When a scandium atom occupying a copper lattice site (Sc_Cu) in copper(I) dicyanamide [Cmcm] (with 25% scandium) is calculated with r2SCAN+D3(BJ), the a-axis length is 3.317 Å, the cell parameter along the b axis is 5.549 Å, the lattice constant c is 15.48 Å, the ⟨d_NN⟩ (dopant site, 2-fold coordination) is 2.151 Å and the relative change in volume per atom is -8.104 %.
When NbGe (001) [P2_13] (12.7 Å thick layer) is calculated with r2SCAN+SOC, the specific surface energy is 1.78 J/m².
When Sn5PbO8 [P-1] is calculated with rev-vdW-DF2, the directional harmonic mean hole mass ⟨1/m_h*⟩⁻¹ is 0.944 m₀ and the energy relative to the composition-weighted average of Sn3O4 and Pb3O4 in their P21/c forms is 92.27 meV atom⁻¹.
We ran v2-sregTM on the (110) surface of TiV2Mo [Fm-3m] (8.6 Å film) and found that its average DOS within approximately ±0.2 eV of the Fermi level is 1.663 states/eV per atom.
We ran optB86b-vdW on a gold atom occupying a silicon lattice site (Au_Si) in sinoite (disilicon dinitride oxide) (substitution level 1/16) (remark: doubtful: it includes the strain energy of another functional's geometry) and found that its ΔE_sub is 9.95 eV.
We ran LDA on Cd3S2Te (10-10) [P6_3mc] (7.4 Å thick layer) and found that its electron affinity (EA) is 4.50 eV.
We ran PBEsol on a neutral strontium monovacancy (V_Sr) in Sr6Mg2N [Fm-3m] (36 atoms per supercell) and found that its average DOS within approximately ±0.4 eV of the Fermi level is 0.966 states/eV per atom.
When In2GaP2Sb (010) [Imm2] (6.3 Å thick layer) is calculated with HSE06, the E_vac − E_VBM is 4.82 eV.